Computed values

| crystal | functional | remark | E_ad at the lower side of the step edge (isolated-atom reference, negative = stable) [eV] |
|---|---|---|---|
| a single Ru adatom at an A step (with a square microfacet) of Cu(111) | RPBE | the same calculation in r2SCAN+rVV10 missed its lab check on metal adatoms; the adatom is metastable, as it's lower once it enters or rearranges the surface | -3.708 |